DFT-HSE06 run on wurtzite AlN with Zn on 12.5% of the cation sites and Ge on 12.5% of the cation sites, stress-free, one quasi-random Al36Zn6Ge6N48 cell (remark: the same calculation in r2SCAN+rVV10 missed its lab check) finished: high-frequency dielectric constant perpendicular to the c axis = 4.43, high-frequency relative permittivity ε∞ along c = 4.61
DFT-HSE06 run on wurtzite AlN co-doped with Zn (8.33% of cation sites) and Ge (8.33% of cation sites), 0 GPa, Al40Zn4Ge4N48 quasirandom supercell, single configuration (remark: the same calculation in r2SCAN+rVV10 missed its lab check) finished: high-frequency dielectric constant perpendicular to the c axis = 4.32, high-frequency relative permittivity ε∞ along c = 4.52
DFT (LDA) run on Sc-doped wurtzite AlN with Sc on 33.3% of cation sites, (0001) thin film under 0% biaxial strain, one quasirandom Al32Sc16N48 supercell (remark: the same calculation in r2SCAN+rVV10 missed its lab check) finished: high-frequency dielectric constant perpendicular to the c axis = 5.35, high-frequency relative permittivity ε∞ along c = 5.66
DFT-PBEsol run on wurtzite GaN with Mg on 2.08% of the cation sites and O on 2.08% of the anion sites, 0 GPa, Ga47MgN47O quasirandom supercell, single configuration (remark: the same calculation in r2SCAN+rVV10 missed its lab check) finished: high-frequency dielectric constant perpendicular to the c axis = 5.80, high-frequency relative permittivity ε∞ along c = 5.98
r²SCAN+rVV10 run on wurtzite GaN with Sr on 4.17% of the cation sites and Sn on 4.17% of the cation sites, stress-free, one quasi-random Ga44Sr2Sn2N48 cell (remark: this method missed its lab check) finished: high-frequency dielectric constant perpendicular to the c axis = 5.61, high-frequency relative permittivity ε∞ along c = 5.76
DFT-HSE06 run on wurtzite AlN co-doped with Mg (25% of cation sites) and W (8.33% of cation sites), 0 GPa, Al32Mg12W4N48 quasirandom supercell, single configuration (remark: the same calculation in r2SCAN+rVV10 missed its lab check) finished: high-frequency dielectric constant perpendicular to the c axis = 4.62, high-frequency relative permittivity ε∞ along c = 4.85
DFT-PBEsol run on wurtzite Ga0.75Sc0.25N with In on 12.5% of the cation sites, stress-free, one quasi-random Ga30Sc12In6N48 cell (remark: the same calculation in r2SCAN+rVV10 missed its lab check) finished: high-frequency dielectric constant perpendicular to the c axis = 6.34, high-frequency relative permittivity ε∞ along c = 6.57
DFT-PBEsol run on wurtzite AlN co-doped with Mg (8.33% of cation sites) and Hf (8.33% of cation sites), (0001) thin film under +1% biaxial strain, one quasirandom Al40Mg4Hf4N48 supercell (remark: the same calculation in r2SCAN+rVV10 missed its lab check) finished: high-frequency dielectric constant perpendicular to the c axis = 4.91, high-frequency relative permittivity ε∞ along c = 5.21
DFT-HSE06 run on Ca-substituted wurtzite AlN, 6.25% on cation sites, with 2.08% of N sites vacant to compensate, 0 GPa, Al45Ca3N47 quasirandom supercell, single configuration (remark: the same calculation in r2SCAN+rVV10 missed its lab check) finished: high-frequency dielectric constant perpendicular to the c axis = 4.26, high-frequency relative permittivity ε∞ along c = 4.45
DFT-r2SCAN run on Gd-doped wurtzite AlN with Gd on 8.33% of cation sites, (0001) thin film under +3% biaxial strain, one quasirandom Al44Gd4N48 supercell (remark: the same calculation in r2SCAN+rVV10 missed its lab check) finished: high-frequency dielectric constant perpendicular to the c axis = 4.58, high-frequency relative permittivity ε∞ along c = 4.70
DFT (LDA) run on wurtzite AlN co-doped with Sr (8.33% of cation sites) and Ge (8.33% of cation sites), 0 GPa, Al40Sr4Ge4N48 quasirandom supercell, single configuration (remark: the same calculation in r2SCAN+rVV10 missed its lab check) finished: high-frequency dielectric constant perpendicular to the c axis = 4.89, high-frequency relative permittivity ε∞ along c = 5.06
DFT (LDA) run on wurtzite GaN with In on 16.7% of the cation sites, (0001) film at -1% biaxial strain, one quasi-random Ga40In8N48 cell (remark: the same calculation in r2SCAN+rVV10 missed its lab check) finished: high-frequency dielectric constant perpendicular to the c axis = 5.95, high-frequency relative permittivity ε∞ along c = 6.23
DFT-PBEsol run on wz-Al0.67Sc0.33N alloyed with P at an anion fraction of 4.17%, 0 GPa, Al32Sc16P2N46 quasirandom supercell, single configuration (remark: the same calculation in r2SCAN+rVV10 missed its lab check) finished: high-frequency dielectric constant perpendicular to the c axis = 5.64, high-frequency relative permittivity ε∞ along c = 6.11
DFT-r2SCAN run on wurtzite GaN co-doped with Mg (16.7% of cation sites) and Ta (8.33% of cation sites), 0 GPa, Ga36Mg8Ta4N48 quasirandom supercell, single configuration (remark: the same calculation in r2SCAN+rVV10 missed its lab check) finished: high-frequency dielectric constant perpendicular to the c axis = 5.47, high-frequency relative permittivity ε∞ along c = 5.63
DFT-HSE06 run on wurtzite AlN co-doped with Li (8.33% of cation sites) and Ta (8.33% of cation sites), 0 GPa, Al40Li4Ta4N48 quasirandom supercell, single configuration (remark: the same calculation in r2SCAN+rVV10 missed its lab check) finished: high-frequency dielectric constant perpendicular to the c axis = 4.53, high-frequency relative permittivity ε∞ along c = 4.88
r²SCAN+rVV10 run on Y-doped wurtzite GaN with Y on 25% of cation sites, 0 GPa, Ga36Y12N48 quasirandom supercell, single configuration (remark: this method missed its lab check) finished: high-frequency dielectric constant perpendicular to the c axis = 5.90, high-frequency relative permittivity ε∞ along c = 5.95
r²SCAN+rVV10 run on wurtzite AlN co-doped with Zn (12.5% of cation sites) and Sn (12.5% of cation sites), 0 GPa, Al36Zn6Sn6N48 quasirandom supercell, single configuration (remark: this method missed its lab check) finished: high-frequency dielectric constant perpendicular to the c axis = 4.78, high-frequency relative permittivity ε∞ along c = 5.04
DFT (LDA) run on wurtzite GaN with Lu on 8.33% of the cation sites, (0001) film at +2% biaxial strain, one quasi-random Ga44Lu4N48 cell (remark: the same calculation in r2SCAN+rVV10 missed its lab check) finished: high-frequency dielectric constant perpendicular to the c axis = 5.99, high-frequency relative permittivity ε∞ along c = 6.05
DFT-r2SCAN run on La-doped wurtzite Al0.75Sc0.25N with La on 16.7% of cation sites, (0001) thin film under -1% biaxial strain, one quasirandom Al28Sc12La8N48 supercell (remark: the same calculation in r2SCAN+rVV10 missed its lab check) finished: high-frequency dielectric constant perpendicular to the c axis = 5.66, high-frequency relative permittivity ε∞ along c = 5.77
DFT (LDA) run on wurtzite AlN with Sc on 25% of the cation sites, (0001) film at 0% biaxial strain, one quasi-random Al36Sc12N48 cell (remark: the same calculation in r2SCAN+rVV10 missed its lab check) finished: high-frequency dielectric constant perpendicular to the c axis = 5.14, high-frequency relative permittivity ε∞ along c = 5.41
DFT (LDA) run on wurtzite AlN co-doped with Zn (8.33% of cation sites) and Ti (8.33% of cation sites), (0001) thin film under -1% biaxial strain, one quasirandom Al40Zn4Ti4N48 supercell (remark: the same calculation in r2SCAN+rVV10 missed its lab check) finished: high-frequency dielectric constant perpendicular to the c axis = 5.02, high-frequency relative permittivity ε∞ along c = 5.51
DFT (LDA) run on Gd-doped wurtzite Al0.75Sc0.25N with Gd on 8.33% of cation sites, 0 GPa, Al32Sc12Gd4N48 quasirandom supercell, single configuration (remark: the same calculation in r2SCAN+rVV10 missed its lab check) finished: high-frequency dielectric constant perpendicular to the c axis = 5.52, high-frequency relative permittivity ε∞ along c = 5.74
DFT-HSE06 run on wurtzite AlN with In on 8.33% of the cation sites, stress-free, one quasi-random Al44In4N48 cell (remark: the same calculation in r2SCAN+rVV10 missed its lab check) finished: high-frequency dielectric constant perpendicular to the c axis = 4.30, high-frequency relative permittivity ε∞ along c = 4.47
DFT (LDA) run on Cd-doped wurtzite ZnO with Cd on 25% of cation sites, (0001) thin film under +1% biaxial strain, one quasirandom Zn36Cd12O48 supercell (remark: the same calculation in r2SCAN+rVV10 missed its lab check; the gap is narrow, which makes responses unsure) finished: high-frequency dielectric constant perpendicular to the c axis = 6.47, high-frequency relative permittivity ε∞ along c = 6.18